First-principles data

| Compound | Space group | System | Functional | Computed lowest direct band-gap energy E_dir [eV] |
|---|---|---|---|---|
| orthorhombic LiBi3O4At2 | Amm2 | (110) surface plane, 7.9 Å film | HISS | 2.017 |
| Fr2AsOF5 | I4mm | (100) surface, 12.7 Å film | HISS | 5.958 |
| tetragonal Li2O | P42/mnm | (001) surface plane, 9.2 Å film | GW (G0W0 from PBEsol) | 5.422 |
| orthorhombic Pb3S2Se | Immm | (001) surface plane, 12.7 Å film | r2SCAN | 1.387 |
| Y2CF2 | - | (11-20) film, about 7 Å thick (on the ordered crystal's own axes), with Lu for the outermost Y | r2SCAN | 1.612 |
| trigonal ordered Hg0.25Zn0.75S | P3m1 | - | HSE06 | 1.882 |
| monoclinic InGa4AsSb4 | Cm | (010) surface plane, 6.5 Å film | HSE06 | 0.944 |
| orthorhombic ordered MgS0.2Se0.8 | Immm | (010) surface plane, 10.8 Å film | r2SCAN | 3.021 |
| Sn2GeS2Se4 | C2/m | - | HISS | 1.354 |
| tetragonal BaMgBiH | P4/nmm | (100) surface plane, 7.1 Å film | PBEsol | 0.927 |
| rhombohedral MgBiO3 | R-3 | (11-20) surface plane, 5.6 Å film | HSE06 | 3.053 |
| orthorhombic NaCaClBr2 | Cmcm | (100) surface plane, 6.2 Å film | PBEsol | 3.754 |
| MgAgCl3 | R-3 | (10-11) surface, 10.7 Å film | r2SCAN+D3(BJ) | 3.753 |
| rhombohedral Mg2Cd3S3Te2 | R3m | (11-20) surface plane, 6.4 Å film | sX-LDA | 2.177 |
| hexagonal NaBeP | P-6m2 | (11-20) surface plane, 3.7 Å film | HSE06 | 1.744 |
| SrV2O6 | C2/c | (001) surface, 11.2 Å film | vdW-DF2 | 2.708 |